Within RPBE on r2SCAN geometries, La diffusion by exchange with a vacancy in Si2 Zr1 (Cmcm) (on Si's site, paired with a vacancy of Si, axes c < a < b) (remark: the same calculation in r2SCAN missed its lab check) is found to have an activation energy of diffusion at a fixed vacancy concentration of -0.43 eV. Within r²SCAN, a Sr atom occupying a Hf lattice site paired with a Si atom occupying a Hf lattice site (Sr_Hf–Si_Hf) in Hf1 O2 (Pca21) (charge -2, C1 symmetry, local vibrational mode: the 2nd highest of 3) (remark: its lab check passed, but had no case like this) is found to have an isotope shift of the harmonic wavenumber (³⁰Si in place of ²⁸Si at the defect's Si) of -7.6 cm-1. RuCp2 adsorbed on Ru(10-15) precovered with 8.9 CO per nm² (1.69 nm² cell) was studied in rev-vdW-DF2 (remark: this method missed its lab check on clean surfaces; an adsorbate's ring lies on the surface, and has nearly left its metal; an adsorbed state may be short-lived), where its change in adsorption energy from the clean surface (positive if weaker) equals 1.57 eV. Within HISS, hydrogen at an interstitial site near the junction of orthorhombic-phase Hf0.5Zr0.5O2(100) and amorphous Al2O3 (0.2 Å into the orthorhombic Hf0.5Zr0.5O2 from interface 2, bonded to 1 O at charge +1, bonded to 1 Al at charge -1) (remark: one site in one model; shallow levels aren't counted; its depth differs with its charge) is found to have a stable charge with the Fermi level at the VBM of orthorhombic Hf0.5Zr0.5O2 of 1 e and a stable charge with the Fermi level at the CBM of orthorhombic Hf0.5Zr0.5O2 of -1 e. Within HSE, N substituting for O, with H added, near the a-SiO2/a-InGaZnO4 interface (3.0 Å into the amorphous InGaZnO4 from interface 1) (remark: one site in one model; the passivant doesn't stay bonded at the defect) is found to have a net spin moment (charge state +6) of 0.00 μB. Within HSE, vanadium (V, which isn't a vacancy) on Ti's site in anatase TiO2 (I41/amd) (charge 0, spin 1/2, about Cs symmetry, nucleus: O with 1 V at 1.87 Å and 2 Ti at 1.97 to 1.98 Å, 1.87 Å from the atom with the most spin) is found to have an isotropic ¹⁷O hyperfine coupling a of 3.80 MHz, an axial ¹⁷O hyperfine coupling b (A∥ = a + 2b) of -3.94 MHz, a quadrupole coupling eQVzz/h of ¹⁷O of 0.95 MHz, a field-gradient asymmetry η of 0.09, a net spin on the atom (in its Voronoi cell) of -0.005 electrons and a net s spin on the atom (in its PAW sphere) of -0.001 electrons. acid-promoted Si-C bond cleavage of SiF3-C2H5 by H3O⁺ in aqueous solution, a cluster model for as-deposited and plasma-treated low-k dielectrics (3 further explicit waters, etchant at 1 mol/L, associative path) was studied in ωB97M-V/C-PCM//B3LYP-D4 (remark: this method missed its lab check; the change with temperature is unreliable; probably too high, as the hydronium must stay beside the bond), where its log10 of the Eyring rate per bond in s⁻¹ (80 °C, 1 mol/L of etchant) equals -17.9 and its log10 of the Eyring rate per bond in s⁻¹ (160 °C, 1 mol/L of etchant) equals -14.3. A Sn atom (in C6H18N3Sn; bonded to 3 N) of the adsorbed product of the step Sn(NMe2)4 → Sn(NMe2)3* + NMe2* on bare TiN(100) surface (coverage 0.86 per nm²) was studied in PBEsol ΔSCF on r2SCAN+rVV10 geometries (remark: its lab check passed, but had no case like this; its calibration, in a metal, may not carry over; the product may have lower forms), where its core-level Sn 3d5/2 binding energy (from the Fermi level, calibrated to one measured line) equals 486.55 eV. Within LDA, an α-PbO2-type TiO2 supercell of 16 formula units with 3 Ti replaced by Sb and another 1 by Li (lowest arrangement found, stress-free) (remark: the same calculation in r2SCAN+rVV10 missed its lab check; the rutile cell can't hold a distortion that may lower it; these methods wrongly put other TiO2 phases below rutile; the α-PbO2-type cell's phonons weren't tested) is found to have an energy relative to the rutile phase of -2.6 meV per formula unit. Within PBEsol (partly with r2SCAN force constants) + T-matrix and Boltzmann transport, a Sb atom occupying a Zn lattice site (Sb_Zn) in Ga1 In1 O4 Zn1 (R3m) (ordered model, charge +3, no free-carrier scattering, averaged over directions) (remark: the same calculation in r2SCAN missed its lab check on dopants that give free carriers; the defect's scattering is probably a little low; the real, disordered material conducts heat much less well) is found to have a threshold defect concentration (lowering the lattice thermal conductivity at 300 K by 50%) of 5.5e+20 cm⁻³. A Cr atom occupying a La lattice site (Cr_La) in hexagonal La2O3 (P-3m1) (charge -1, spin 2, about C1 symmetry, nucleus: O with 1 Cr at 2.11 Å and 5 La at 2.67 to 2.97 Å, 2.11 Å from the atom with the most spin) was studied in PBEsol on HSE06 geometries, where its isotropic ¹⁷O hyperfine coupling a equals 0.78 MHz, its axial ¹⁷O hyperfine coupling b (A∥ = a + 2b) equals 1.55 MHz, its quadrupole coupling eQVzz/h of ¹⁷O equals -2.18 MHz and its net spin on the atom (in its Voronoi cell) equals 0.041 electrons. Within LAK on r2SCAN geometries, AlSb (F-43m) at a substitutional Te doping level of 5.4×10²⁰ cm⁻³ (Sb-site dopant fraction x = 3.12%) (periodic array of neutral dopants, at the undoped r2SCAN+rVV10 lattice, no spin-orbit coupling) (remark: the same calculation in HSE06 missed its lab check; the sampled k-points may miss some valleys) is found to have a Fermi level above the valence band edge of 1.822 eV, an optical effective mass of the electrons of 0.428 m_e and a unscreened plasma energy of 1.31 eV. Within r2SCAN+rVV10, a C atom (in a molecule with no bond to the surface; bonded to 3 H and Al; one of 3 alike) of intact adsorbed Al2Me6 on hydroxylated α-Al2O3(0001), with 15.3 bridging OH per nm² (coverage 0.73 per nm²) (remark: partly dissociated, with a bond stretched by over 18%) is found to have a shortest bond length C-H of 1.09 Å, a longest bond length C-H of 1.10 Å, a bond length C-Al of 1.98 Å and a height above the adsorbate-free surface's top heavy atom of 3.1 Å. Within LDA on r2SCAN+rVV10 geometries, a shorted capacitor of wurtzite AlN (0001) between Ru(0001) electrodes (8 cation planes thick, hcp Ru strained to fit the film, abrupt single-domain model, with 1/3 H added for each outermost cation at its top interface, at the bottom electrode) (remark: the same calculation in r2SCAN+rVV10 missed its lab check; sensitive to the k-mesh; includes any change in the interface's bonding) is found to have a change in the electron barrier on polarization switching (pointing away from the electrode minus toward it) of -0.22 eV. an In vacancy near where Al2O3 meets the cation-terminated (001) face of In0.5Ga0.5As (9.3 Å into the In0.5Ga0.5As from interface 2, the lower cation-terminated (001) face of In0.5Ga0.5As against Al2O3, at a site bonded to 4 As, Fermi level at the VBM of In0.5Ga0.5As, against tetragonal In) was studied in r²SCAN (remark: one site in one model; not checked against measurements), where its formation energy (charge -1) equals 3.54 eV, its formation energy (charge -2) equals 3.72 eV and its formation energy (charge -3) equals 4.18 eV. one O atom on suspended 1H-WSe2 monolayer with a closest-spaced top–bottom pair of Se vacancies was studied in rev-vdW-DF2 on r2SCAN+rVV10 geometries (remark: r2SCAN+rVV10 missed the one such barrier measured; bonds of the sheet break open; partly strain, at r2SCAN+rVV10's lattice constant), where its energy relative to the free atom (at the transition state for passing through) equals -5.51 eV, its energy relative to ½ O2 (at the transition state for passing through) equals -2.45 eV and its energy relative to an adatom on the pristine sheet (at the transition state for passing through) equals -2.79 eV. gaseous Hg2I4, the dimer of HgI2 (from the crystal with space group P42/nmc, 2 formula units per primitive cell) was studied in rev-vdW-DF2, where its dipole moment equals 0.00 D and its lowest harmonic wavenumber equals 7 cm-1. An O atom occupying a Se lattice site paired with a Cl atom occupying a Se lattice site (O_Se–Cl_Se) in 2H-WSe2 (P63/mmc) (2H polytype, at the measured lattice, charge +1, C3v symmetry, local vibrational mode: the 3rd highest of 4) was studied in GGA-PBEsol (remark: may lie within the host's longitudinal optical band), where its harmonic wavenumber equals 310 cm-1. Within r²SCAN, diffusion of Ta within the plane of the Σ3 (111)/[1-10] symmetric tilt GB of FCC Rh (remark: this method missed its lab check) is found to have a segregation energy from its most stable site in bulk Rh (negative if bound) of -0.08 eV. a bilayer of GaSe-type In2SSe (S-In-In-Se from the bottom) in AbbA BaaB stacking (sites lettered from the bottom, anions in capitals) was studied in optB86b-vdW (remark: not checked against measurements), where its valence band maximum relative to the vacuum above equals -5.861 eV and its conduction band minimum relative to the vacuum above equals -4.691 eV. The band of the bend of OH bonded to Si (mixed with the Si-O stretch of OH bonded to Si; motion of the slab's own bonds; 2 modes per cell) at the reacting site after the step O-H* + MoO2Cl2 → O-MoO2Cl* + HCl on Si0.5Ge0.5(100) with OH bonded to each dimer's Si and H bonded to its Ge, alternating from side to side along the dimer row (1.2 nm² cell) was studied in rev-vdW-DF2 (remark: not checked against measurements; one random arrangement of the alloy; the product may have lower forms), where its infrared intensity (per cell, field normal to the surface) equals 11 km/mol. the aqueous cleavage of the Al-As bond of AlCl2(H2O)-AsH2 (a cluster model of AlAs) by HCl (3 further explicit waters, etchant at 1 mol/L, its parts already together, a path on which the metal first binds the new group) was studied in LC-ωPBE-D3(BJ)/SMD//B3LYP-D4 (remark: this method missed its lab check; the vibrations don't confirm a saddle; includes the metal's uptake of water; the metal may hold too few waters), where its Gibbs energy of the third transition state relative to the separated reactants (Al-As breaks, 25 °C) equals -55.2 kJ/mol. the gas-phase dissociative electron attachment e⁻ + YCl2(NEt2) → YCl2 + NEt2⁻ was studied in B2GP-PLYP-D3(BJ)//ωB97X-D3(BJ) (remark: not checked against measurements), where its thermochemical threshold energy at 0 K equals 3.18 eV. interstitial H in amorphous In-Sn oxide (In:Sn = 1:1) (12 sampled sites that can trap electrons, Fermi level at the conduction band minimum) was studied in HSE06 (relaxed in HSE06) (remark: a learned potential made the glass; not checked against measurements), where its share of sites whose stable charge is +1 equals 100 %. Within HSE06 at r2SCAN's lattice, Si on Zn's site next to Sn on Zn's site in wurtzite ZnO (P63mc) (charge +2, Cs symmetry) is found to have a mean distance from Si to 4 O neighbours (for the defect's Si) of 1.650 Å. Within transition-state theory on r2SCAN+rVV10, one CH4 molecule in silicon (amorphous, hydrogenated, 10 at.% H, cell formula H12Si108) (at one cell's bottleneck, in a ring of 10 Si atoms, centred 2.05 Å from the nearest atom of the undisturbed glass, closest contact H to Si 1.78 Å) (remark: not checked against measurements; a learned potential made the glass; bonds of the glass change; a lower path may be missing; uncertain by an order of magnitude or more; a real film may be far more permeable) is found to have a log10 of the permeability in mol/(m s Pa) (that cell's, dilute gas, 25 °C) of -101.0, a log10 of the permeability in mol/(m s Pa) (that cell's, dilute gas, 200 °C) of -69.4 and a log10 of the permeability in mol/(m s Pa) (that cell's, dilute gas, 400 °C) of -53.4. Within r2SCAN with a full core hole, an O atom (neighbours Ga at 1.81 Å (which has 4 O), Zn at 1.88 Å (4 O), Zn at 2.06 Å (5 O)) in a-GaZnO (Ga:Zn = 1:2) (defect-free, quenched sample 6, rearranged to a lower form, 1 eV broadening, energy scale calibrated to ZnO's measured peak) (remark: not checked against measurements; a learned potential made the glass) is found to have a peak cross-section of the O K-edge absorption (1st of 4 peaks) of 1.09 Mb, a peak cross-section of the O K-edge absorption (2nd of 4 peaks) of 0.75 Mb, a peak cross-section of the O K-edge absorption (3rd of 4 peaks) of 0.58 Mb and a peak cross-section of the O K-edge absorption (4th of 4 peaks) of 0.47 Mb. An O atom (bonded to 2 Ga and 1 Zn; 3.54 Å from the defect) at an O vacancy holding one H (charge +1; as H on metal; the missing O was bonded to 2 In and 2 Zn; nearest metals Zn at 2.0 Å, In at 2.1 Å, In at 2.4 Å, Zn at 2.5 Å and Zn at 3.5 Å) in amorphous In-Ga-Zn-O (In:Ga:Zn = 2:1:3) was studied in LAK on r2SCAN geometries (remark: such values missed their lab check; a learned potential made the glass), where its quadrupole coupling C_Q of ¹⁷O equals -4.04 MHz. An N atom (bonded to 2 C and Hf) of intact adsorbed HfCp(NMe2)3 on dried amorphous SiO2, with strained, exposed Si and 1.4 free OH per nm² (coverage 0.69 per nm²) was studied in PBEsol ΔSCF on r2SCAN+rVV10 geometries (remark: not checked against measurements; one small patch, and a learned potential made the glass; the surface is metastable, as it has a lower form; partly dissociated, with a bond stretched by over 18%), where its core-level N 1s binding-energy shift (relative to N bonded to 2 C and Hf in gaseous HfCp(NMe2)3, a mean over 3 such atoms) equals 1.38 eV. Within LC-ωPBE-D3(BJ)/SMD//B3LYP-D4, H3O⁺-mediated Si–Ge bond hydrolysis in Si(OH)3–GeH3 (SiGe cluster model) in aqueous solution (3 further explicit waters, etchant at 1 mol/L, associative path) (remark: this method missed its lab check; the change with temperature is unreliable; probably too high, as the hydronium must stay beside the bond; ωB97M-V's barriers for Ge and SiGe are far above those from measured etch rates) is found to have a log10 of the Eyring rate per bond in s⁻¹ (80 °C, 1 mol/L of etchant) of -9.8 and a log10 of the Eyring rate per bond in s⁻¹ (160 °C, 1 mol/L of etchant) of -7.6. A Zn atom (bonded to 4 O; 3.78 Å from the defect) at an O vacancy holding two H (charge +2; as one H on metal and a hydroxyl; the missing O was bonded to 2 In and 2 Zn; nearest metals Zn at 1.9 Å, Zn at 1.9 Å, In at 2.6 Å, In at 2.9 Å and Zn at 3.3 Å) in amorphous In-Zn oxide (In:Zn = 1:5) was studied in HSE06 on r2SCAN geometries (remark: such values missed their lab check; a learned potential made the glass), where its quadrupole coupling C_Q of ⁶⁷Zn equals 14.6 MHz. thermal (plasma-free) ALD of Co on Co(0001), Co(CO)3(NO) + H2O chemistry (doses: 10 Pa for 2 s then 100 Pa for 10 s, with 5 s purges) was studied in a mean-field microkinetic model on optB88-vdW//rev-vdW-DF2 (worse than guessing on published processes) (remark: this model missed its lab check; the model has no sink for the precursor's carbon, so any that stays limits growth; unlimited, CVD-like growth from an endless supply of gas, with solid CoN (which is unstable to its elements at 300 °C, and so stands for an impure film) favoured; the precursor alone deposits more if its residues can form a compound), where its net Co growth per cycle (300 °C) equals 26 atoms/nm² and its net Co growth per cycle (400 °C) equals 1300 atoms/nm².